With r2SCAN, we obtain for an O atom (bonded to 4 Zn; 2.65 Å from the defect) at interstitial H (charge +1; as a hydroxyl; nearest metals Zn at 2.5 Å, Zn at 2.5 Å, Zn at 2.6 Å, Zn at 2.7 Å and Zn at 2.8 Å) in amorphous indium zinc oxide with an atomic In:Zn ratio of 1:5 (remark: such values missed their lab check; a learned potential made the glass; includes a lasting rearrangement of the glass) a quadrupole coupling C_Q of ¹⁷O of -1.79 MHz and a field-gradient asymmetry η of 0.89.
With LAK on r²SCAN geometries, we obtain for an O atom (bonded to 1 In, 1 Ga and 1 Zn; 3.39 Å from the defect) at an O vacancy (charge 0; the missing O was bonded to 1 In and 2 Zn; nearest metals Zn at 1.6 Å, In at 1.8 Å, Zn at 2.1 Å, Zn at 3.8 Å and In at 4.0 Å) in low-density amorphous InGaZnO4 (5.24 g/cm³) (remark: such values missed their lab check; a learned potential made the glass) a quadrupole coupling C_Q of ¹⁷O of 4.53 MHz.
With r²SCAN with semicore states, we obtain for an O atom (bonded to 1 In and 3 Zn at 1.94 to 2.05 Å) in amorphous InGaZnO_x (In/Ga/Zn molar ratio 5/1/6) (quenched sample no. 4, free of defects) (remark: such values missed their lab check; a learned potential made the glass) a quadrupole coupling C_Q of ¹⁷O of -3.50 MHz.
With HSE06 on r²SCAN geometries, we obtain for an O atom (bonded to 2 In and 1 Ga; 2.48 Å from the defect) at interstitial H (charge +1; as a hydroxyl; nearest metals Ga at 2.5 Å, Ga at 2.6 Å, In at 2.7 Å, In at 2.8 Å and In at 2.9 Å) in amorphous indium gallium oxide with an atomic In:Ga ratio of 2:1 (remark: such values missed their lab check; a learned potential made the glass) a quadrupole coupling C_Q of ¹⁷O of 5.51 MHz.
With HSE06 on r²SCAN geometries, we obtain for an O atom (neighbours Zn at 2.03 Å (which has 4 O), In at 2.15 Å (5 O), In at 2.28 Å (5 O), In at 2.32 Å (5 O); 2.6 Å from the defect) at an O vacancy (charge +2; the missing O was bonded to 4 In and 1 Zn; nearest metals Zn at 2.2 Å, In at 2.5 Å, In at 2.6 Å, In at 2.7 Å and In at 2.8 Å) in amorphous In-Zn oxide (In:Zn = 5:1) (remark: such values missed their lab check; a learned potential made the glass) a quadrupole coupling C_Q of ¹⁷O of 1.22 MHz and a field-gradient asymmetry η of 0.64.
Calculations on an O atom (bonded to 1 Ga and 2 Zn at 1.87 to 1.94 Å) in amorphous InGaZnO_x (In/Ga/Zn molar ratio 1/2/1) (quenched sample no. 4, free of defects) with r²SCAN with semicore states (remark: such values missed their lab check; a learned potential made the glass) yield a quadrupole coupling C_Q of ¹⁷O of 3.27 MHz.
With r2SCAN, we obtain for an O atom (bonded to 1 In, 1 Ga and 1 Zn; 3.95 Å from the defect) at an O vacancy (charge 0; the missing O was bonded to 3 In and 1 Zn; nearest metals Zn at 1.8 Å, In at 2.1 Å, In at 2.6 Å, In at 2.7 Å and Ga at 3.1 Å) in amorphous InGaZnO_x (In/Ga/Zn molar ratio 4/2/3) (remark: such values missed their lab check; a learned potential made the glass) a quadrupole coupling C_Q of ¹⁷O of 4.39 MHz and a field-gradient asymmetry η of 0.31.
With r2SCAN, we obtain for an O atom (bonded to 2 In and 1 Ga; 3.24 Å from the defect) at an O vacancy (charge 0; the missing O was bonded to 2 In and 1 Ga; nearest metals In at 1.6 Å, In at 1.8 Å, In at 2.7 Å, Ga at 2.8 Å and Ga at 3.4 Å) in amorphous InGaZnO_x (In/Ga/Zn molar ratio 2/1/1) (remark: such values missed their lab check; a learned potential made the glass) a quadrupole coupling C_Q of ¹⁷O of 5.65 MHz and a field-gradient asymmetry η of 0.37.
Calculations on an O atom (bonded to 3 In and 1 Ga at 1.84 to 2.35 Å) in amorphous In-Ga-Zn oxide (In:Ga:Zn = 3:1:1) (defect-free, quenched sample 2) with HSE06 on r²SCAN geometries (remark: such values missed their lab check; a learned potential made the glass; the sign means little, as η is near 1) yield a quadrupole coupling C_Q of ¹⁷O of 1.72 MHz.
With LAK on r²SCAN geometries, we obtain for an O atom (bonded to 2 In, 1 Ga and 1 Zn at 1.86 to 2.57 Å) in amorphous InGaZnO_x (In/Ga/Zn molar ratio 10/1/1) (quenched sample no. 1, free of defects) (remark: such values missed their lab check; a learned potential made the glass) a quadrupole coupling C_Q of ¹⁷O of 2.31 MHz.
With HSE06 on r²SCAN geometries, we obtain for an O atom (bonded to 1 Ga and 2 Zn at 1.82 to 1.97 Å) (the higher in coupling of 2 such) in amorphous gallium zinc oxide with an atomic Ga:Zn ratio of 1:5 (quenched sample no. 1, free of defects) (remark: such values missed their lab check; a learned potential made the glass) a quadrupole coupling C_Q of ¹⁷O of 5.45 MHz.
With r2SCAN, we obtain for an O atom (bonded to 2 Ga and 1 Zn; 2.84 Å from the defect) at an O vacancy holding one H (charge +1; as H on metal; the missing O was bonded to 3 Ga; nearest metals Ga at 2.0 Å, Ga at 2.4 Å, Ga at 2.5 Å, Ga at 3.1 Å and Zn at 3.5 Å) in amorphous gallium zinc oxide with an atomic Ga:Zn ratio of 5:1 (remark: such values missed their lab check; a learned potential made the glass; the sign means little, as η is near 1) a quadrupole coupling C_Q of ¹⁷O of -3.65 MHz and a field-gradient asymmetry η of 0.96.
Calculations on an O atom (bonded to 2 In, 1 Ga and 1 Zn; 3.50 Å from the defect) at interstitial H (charge -1; as a hydroxyl; nearest metals Ga at 2.4 Å, In at 2.6 Å, Zn at 2.7 Å, In at 2.7 Å and In at 2.9 Å) in amorphous InGaZnO_x (In/Ga/Zn molar ratio 3/1/2) with LAK on r²SCAN geometries (remark: such values missed their lab check; a learned potential made the glass; metals trap two of the electrons, and in HSE06 such forms are almost never as stable as charge +1; includes a lasting rearrangement of the glass) yield a quadrupole coupling C_Q of ¹⁷O of -1.83 MHz.
Calculations on an O atom (bonded to 1 In, 1 Ga and 1 Zn at 1.84 to 2.12 Å) in amorphous InGaZnO_x (In/Ga/Zn molar ratio 5/1/3) (quenched sample no. 2, free of defects) with LAK on r²SCAN geometries (remark: such values missed their lab check; a learned potential made the glass) yield a quadrupole coupling C_Q of ¹⁷O of 4.62 MHz.
With r2SCAN, we obtain for an O atom (bonded to 3 In and 1 Zn at 1.94 to 2.25 Å) in amorphous indium zinc oxide with an atomic In:Zn ratio of 1:1 (quenched sample no. 4, free of defects) (remark: such values missed their lab check; a learned potential made the glass) a quadrupole coupling C_Q of ¹⁷O of 1.93 MHz and a field-gradient asymmetry η of 0.01.
With r²SCAN with semicore states, we obtain for an O atom (bonded to 1 In and 2 Ga at 1.79 to 2.06 Å) in amorphous indium gallium oxide with an atomic In:Ga ratio of 1:1 (quenched sample no. 2, free of defects) (remark: such values missed their lab check; a learned potential made the glass) a quadrupole coupling C_Q of ¹⁷O of 4.92 MHz.